Simulation summary

formula & space group & system & method & remark & result \\
\hline
aqueous Zn(OH)(H2O)2-SH + HF reaction (Zn–S cleavage, ZnS cluster model) & - & 1 M etchant, 3 more waters treated explicitly, bond from the metal to the incoming group forms first & ωB97M-V/SMD//B3LYP-D4 & this method missed its lab check; the metal has fewer neighbors than in many solids, so may react far more easily than its film; the metal may hold too few waters; ωB97M-V's barriers on metals are below measured ones & gas-phase electronic term ΔE‡_gas of the Gibbs energy of activation at 25 °C 72.5 kJ/mol; solvation contribution to the Gibbs free energy of activation (implicit solvent, 25 °C) -10.7 kJ/mol; ΔZPVE term in ΔG‡ (25 °C) -0.3 kJ/mol; thermal enthalpy term in the activation free energy at 25 °C -3.4 kJ/mol; −TΔS‡ at 25 °C 8.2 kJ/mol \\
gallium arsenide & F-43m & ordered N-for-As substitution (1 per 8 As sites), charge-neutral Ga8As7N cell with F-43m symmetry, under [111] uniaxial tensile stress, remaining stresses zero & r2SCAN & - & ε_trans along [1-10] at ε_axial = +1% -0.2 %; ε_trans along [1-10] at ε_axial = +2.5% -0.5 %; ε_trans along [1-10] at ε_axial = +3.8% -0.6 %; ε_trans along [1-10] at ε_axial = +4.4% -0.7 %; ε_trans along [1-10] at ε_axial = +5% -0.8 %; ε_trans along [1-10] at ε_axial = +6.2% -1.0 % \\
SiO2 on the Si3N4 substrate & - & Si atom (bonded to 1 O at 1.62 Å and 3 N at 1.72 to 1.79 Å; bonded to the added O; 3.1 Å into the amorphous Si3N4 from the interface) at interstitial O (charge 0; 2.4 Å into the amorphous Si3N4 from the interface) in a stack & r2SCAN ΔSCF on HSE06 geometries & atoms' shifts narrowly missed their lab check; one small model of the interface; atoms move off their sites; the frozen core made Si's shifts 12% too large in test molecules & Si 2p XPS peak shift toward higher binding energy from the average position inside the amorphous Si3N4 before the defect is introduced 0.60 eV \\
a shorted capacitor of wurtzite Ga0.67Sc0.33N (0001) between Au(111) electrodes & - & 8 cation planes thick, ordered alloy with zigzag chains of the rarer cation, fcc Au strained to fit the film, abrupt single-domain model, planes counted from the interface that the polarization points away from & r2SCAN+rVV10 & not checked against measurements & cation–anion polar displacement along the film normal in cation plane 1 0.54 Å; cation–anion polar displacement along the film normal in cation plane 2 0.56 Å; cation–anion polar displacement along the film normal in cation plane 3 0.57 Å; cation–anion polar displacement along the film normal in cation plane 4 0.56 Å; cation–anion polar displacement along the film normal in cation plane 5 0.56 Å; cation–anion polar displacement along the film normal in cation plane 6 0.56 Å \\
GaN(10-10), with one F on each top Ga and one H on each top N & - & etch step *NH + HI(g) → I (on 1 Ga) + *NH-H (HI splitting its H-I bond), 0.99 nm² cell & r2SCAN+rVV10 & - & change Δp in the outward component of the cell's electric dipole moment from the starting surface to the final state with products adsorbed 0.02 e Å \\
amorphous gallium zinc oxide with an atomic Ga:Zn ratio of 5:1 & - & O atom (bonded to 2 Ga and 1 Zn at 1.83 to 1.94 Å), pristine, quenched model 7 & LAK on r2SCAN geometries & such values missed their lab check; a learned potential made the glass & nuclear quadrupole coupling constant C_Q of ¹⁷O 6.16 MHz \\
zinc telluride & F-43m & point defect Ar_i, optimal growth conditions for doping, Ar at 0 eV on a chemical-potential scale where the pure element is 0 & r2SCAN+rVV10 with HSE06 band edges & a lower state may be missing; not checked against measurements & E_f(q = 0, EF = E_VBM) 2.83 eV; defect formation energy at mid-gap 2.83 eV \\
In2O3 (Ia-3) with Ti on 1.56% of the In sites (4.8×10²⁰ cm⁻³) & - & periodic array of neutral dopants, site beside 6 O, at the undoped r2SCAN lattice, site symmetry 2, no spin-orbit coupling & r2SCAN & not checked against measurements; another form is close in energy, and other methods may prefer it & Fermi energy EF above the conduction-band minimum (CBM) 0.821 eV \\
non-crystalline In–Ga–Zn oxide with [In]:[Ga]:[Zn] = 3:2:1 & - & In atom (bonded to 6 O at 2.12 to 2.30 Å), pristine, quenched model 7 & LAK on r2SCAN geometries & such values missed their lab check, which had only other elements; a learned potential made the glass & quadrupole coupling constant C_Q of ¹¹⁵In 167 MHz \\
cluster of 4 Sn atoms on a MoTe2 monolayer & - & without surface reaction & r2SCAN+rVV10 & this method missed its lab check & energy of the heaped or upright form relative to the flat-lying form 0.72 eV \\
non-crystalline In–Ga–Zn oxide with [In]:[Ga]:[Zn] = 2:3:1 & - & O atom (of a hydroxyl; neighbours Zn at 2.02 Å (which has 4 O), In at 2.19 Å (6 O), In at 2.25 Å (6 O); H at 1.017 Å; 1.02 Å from the defect) at interstitial H (charge +1; as a hydroxyl; nearest metals Ga at 2.5 Å, In at 2.6 Å, Zn at 2.7 Å, In at 2.8 Å and Ga at 2.8 Å), broadening of 1 eV, energy axis shifted so the ZnO peak matches experiment & r2SCAN with half a core hole & not checked against measurements; a learned potential made the glass & O K-edge σ_abs at peak 1 of 3 0.86 Mb; O K-edge XAS intensity at the top of peak 2 of 3 (as a cross section) 1.15 Mb; oxygen K-edge X-ray absorption cross section at peak 3 of 3 1.18 Mb \\
Si2Cl6 adsorbed on Mo/Si-terminated tetragonal MoSi2(110) & - & - & rev-vdW-DF2 & - & change in zero-point vibrational energy (ZPVE) upon adsorption -0.01 eV; net QTAIM charge on the adsorbate -0.97 e; ΔΦ (after minus before adsorption) at one adsorbate per 1.25 nm² 0.56 eV; top harmonic vibrational frequency of the adsorbed species 555 cm^-1 \\
corundum (alumina) & - & point defect Ta_i, charge +1, spin 1, about S6 symmetry, nucleus: O with 4 Al at 1.87 to 2.23 Å and 1 Ta at 2.15 Å, 2.15 Å from the atom with the most spin, mean of 6 alike & HSE06 & - & ¹⁷O hyperfine coupling (Axx + Ayy + Azz)/3 1.00 MHz; uniaxial hyperfine constant b of the oxygen-17 nucleus (A∥ = a + 2b) 2.50 MHz; eQV_zz/h at the ¹⁷O nucleus -1.44 MHz; η 0.22; ∫(ρ↑ − ρ↓) dV over the atom's Voronoi cell 0.083 electrons; p-orbital spin population in the atom's PAW sphere 0.021 electrons \\
m-zirconia & - & N_O–Ga_Zr complex, +3 charge state, spin-1/2, at the O site with 3 Zr neighbors at an average distance of 2.09 Å, near-C1 symmetry & DD-PBE0 on HSE06 geometries & - & sum of Ga atomic spin populations 0.02 electrons; sum of N atomic spin populations 0.53 electrons; sum of O atomic spin populations 0.42 electrons; sum of Zr atomic spin populations 0.04 electrons \\
non-crystalline HfO2 carrying 6.7 OH per nm² of surface & - & Ge atom (bonded to 4 Cl, and to 2 O of the surface) of intact adsorbed GeCl4, adsorbed at an areal density of 0.84/nm² & HSE06 ΔSCF on r2SCAN+rVV10 geometries & not checked against measurements; one small patch, and a learned potential made the glass; a 3p hole stands in for the 3d one; at best metastable, as a reacted form is lower & Ge 3d5/2 BE shift from Ge with 4 bonded Cl neighbors in GeCl4 vapor -2.84 eV \\
transition state of the gas-phase protolysis Ru(acac)3 + HCl → Ru(acac)2Cl + Hacac & - & doublet path; Hacac: acetylacetone (enol), acac: acetylacetonate & ωB97X-D3(BJ) & - & forming H–O bond length 1.04 Å; MBO(H···O) for the bond being formed 0.70 \\
the reaction IrCp(CO)2* → IrCp(CO)* + CO* on Ir(111) precovered with 3.7 NH per nm² & - & 1.61 nm² cell & harmonic transition-state theory on RPBE//rev-vdW-DF2 & the layer has a lower arrangement that the search missed; the search may have missed a lower arrangement of the layer; may be too fast, as any rise to the separated fragments isn't counted & log10 γ (reaction probability per gas-phase collision with the surface, no blocking by the layer, 300 °C) -5.1 \\
SiO2(101) (α-cristobalite, single SiOH: 4.9 nm⁻²) & - & N atom (in C5H15N2O3Sn; bonded to 2 C and Sn; accepting an H bond from O; one of 2 alike) of the adsorbed product of the step O-SnMe(NMe2)2* + O3 → O-Sn(NMe2)2(OOOMe)* (earlier: SnMe(NMe2)3 binds at O-H and loses NMe2 as HNMe2), adsorbed at an areal density of 0.61/nm² & r2SCAN ΔSCF on r2SCAN+rVV10 geometries & not checked against measurements; the product may have lower forms & core-level N 1s binding-energy shift (relative to N bonded to 2 C and Sn in gaseous SnMe(NMe2)3) 1.32 eV; initial-state part of the N 1s shift (relative to N bonded to 2 C and Sn in gaseous SnMe(NMe2)3) 1.95 eV; final-state (screening) part of the N 1s shift (relative to N bonded to 2 C and Sn in gaseous SnMe(NMe2)3) -0.63 eV \\
HCOOH* → HCOO* + H* on Ru(10-15) with 2.4 Me-amd per nm² & - & 1.69 nm² cell, Me-amd: N,N'-dimethylacetamidinate & harmonic transition-state theory on RPBE//rev-vdW-DF2 & the reactant is unbound in this method, so this means little & log10 kf(200 °C) in s⁻¹ 11.7; log10 kf(300 °C) in s⁻¹ 11.9; log10 kf(400 °C) in s⁻¹ 12.2 \\
the aqueous cleavage of the In-P bond of In(OH)2(H2O)-PH2 (a cluster model of InP) by HF & - & 1 further explicit water, etchant at 1 mol/L, a path on which the metal first binds the new group & ωB97M-V/SMD//B3LYP-D4 & this method missed its lab check; includes the metal's uptake of water; the metal may hold too few waters & Gibbs free energy of the product complex relative to the separated reactants at 25 °C 6.1 kJ/mol \\
V_O + 2H defect close to the orthorhombic HfO2(100)/amorphous SiO2 interface & - & offset 0.3 Å from interface no. 1 toward the interior of the orthorhombic HfO2 & r2SCAN & one site in one model; includes a wider rearrangement of the stack; the passivant doesn't stay bonded at the defect; its depth differs with its charge; not checked against measurements & binding energy (positive if bound) relative to 2 free H atoms (Fermi level at the VBM of orthorhombic HfO2) 9.34 eV \\
niobium & Im-3m & migration of the beryllium interstitial & optB86b-vdW on r2SCAN geometries & the same calculation in r2SCAN missed its lab check & highest saddle-point energy relative to the substitutional solute 1.77 eV \\
zincblende zinc selenide & F-43m & point defect Pb_Zn, charge 0, atom: Zn with 4 Se at 2.43 to 2.46 Å, 4.1 Å from the defect & r2SCAN ΔSCF & such values missed their lab check, which had only other elements & Zn 2p core-level shift relative to the perfect crystal -0.01 eV; Zn 2p initial-state CLS vs. defect-free bulk 0.01 eV; screening contribution to the Zn 2p binding-energy shift with respect to the pristine crystal -0.02 eV \\
silicon (111) surface with one CH3 bonded to every outermost atom & - & surface Si atom (bonded to 3 Si, and to F of the adsorbate; 2.0 Å below the adsorbate-free surface's top heavy atom) beside reacted F2 (split into CH3F (with CH3 from the slab, with no bond to the surface) and F (on Si)), adsorbed at an areal density of 0.87/nm² & r2SCAN ΔSCF on r2SCAN+rVV10 geometries & other products may be lower & Si 2p3/2 binding energy (referenced to the vacuum level of the adsorbate-free surface, calibrated to one measured line) 104.21 eV; EB(Si 2p3/2) − EB(substrate Si 2p3/2) 1.16 eV; Si 2p3/2 CLS in the initial-state approximation, relative to the substrate peak 0.80 eV; ΔBE_final(Si 2p3/2) vs. substrate peak 0.36 eV \\
SiF2I* → SiF2* + I* on Si-terminated HfSi(210) (b < c < a) & - & - & rev-vdW-DF2 & not checked against measurements & energy change of the surface reaction, each species adsorbed on its own 0.04 eV \\
outward diffusion of N at the Mo(111) surface & - & the most weakly bound atom of an adsorbed layer of 5.8 N atoms/nm² (3 per cell), with the others left on the surface, from its most stable site 2.15 to 4.3 Å deep to that up to 2.15 Å deep & r2SCAN+rVV10 on rescaled rev-vdW-DF2 geometries & not checked against measurements & overall classical barrier height (ZPE excluded) 1.38 eV \\
saddle-point configuration for an inward F hop at the (Co,Si)-terminated CoSi2(110) surface & - & 1.2 fluorine atoms nm⁻², on the path linking the energetically preferred shallow (≤ 2.15 Å) and deeper (2.15–4.3 Å) subsurface positions & rev-vdW-DF2 & - & signed vertical distance of F above the clean slab's top atoms -1.29 Å; d_min(F–Si) 1.77 Å; d_min(F–Co) 1.91 Å; net charge on fluorine (Bader partitioning) -0.92 e \\
hydroxylated anatase TiO2(001) slab with 4.7 terminally bound OH per nm² of surface & - & N atom (bonded to H and 2 C, and to Ti of the surface) of intact adsorbed HNMe2, adsorbed at an areal density of 0.78/nm² & PBEsol ΔSCF on r2SCAN+rVV10 geometries & the real surface's full reconstruction is left out; at best metastable, as a reacted form is lower & N 1s binding energy (referenced to the vacuum level of the adsorbate-free surface, calibrated to one measured line) 405.49 eV \\
unsupported (100) thin film of β-phase (C2/m) Ga2O3 with a thickness of 6 cation layers & - & indexed on a 12.2 × 3.0 × 5.8 Å cell, 2×1 cell, bare, doped with 1 Si for Ga and 1 N for O per 35 Å² cell, dopants in the outermost cation layer & one-shot HSE06 on r2SCAN+rVV10 orbitals and geometries & not checked against measurements; the k-mesh can miss a band edge & ionisation energy I for the face near the dopant sites 7.25 eV; ionisation energy of the far face 6.64 eV; electron affinity Eea of the film face nearer the dopant atoms 4.66 eV; electron affinity (EA) at the face farther from the dopants 4.05 eV; calculated bandgap energy (counting any surface states) 2.6 eV \\
short-circuited Rh/o-Hf0.5Zr0.5O2/Rh heterostructure (polar Pca2_1 phase, all layers (111)-oriented) & - & 6 cation planes thick, ordered alloy, fcc Rh strained to fit the film, abrupt single-domain model, polarization counted from cubic fluorite, with 1/2 O removed for each outermost cation at its top interface, polarized toward the top interface & LDA on r2SCAN+rVV10 geometries & not checked against measurements; includes any change in the interface's reconstruction & uncorrected oxygen removal energy at the stoichiometric interface with respect to O2 at 0 K 3.51 eV per O removed \\
hafnium & P63/mmc & migration of the chlorine interstitial, fastest diffusion direction, in the (001) plane, p(HCl) = p(H2) = 1 bar, assuming a dilute solution and no compound formation & r2SCAN + harmonic transition-state theory & not checked against measurements & log₁₀[Φ/(atoms m⁻¹ s⁻¹)] at 100 °C -13.5; log₁₀[Φ/(atoms m⁻¹ s⁻¹)] at 400 °C 0.3; log₁₀[Φ/(atoms m⁻¹ s⁻¹)] at 800 °C 6.8 \\
amorphous Ga-Zn oxide (Ga:Zn = 1:1) & - & Zn atom (bonded to 4 O at 1.90 to 2.03 Å), defect-free, quenched sample 5 & r2SCAN with semicore states & such values missed their lab check; a learned potential made the glass & zinc-67 quadrupolar coupling C_Q 27.4 MHz \\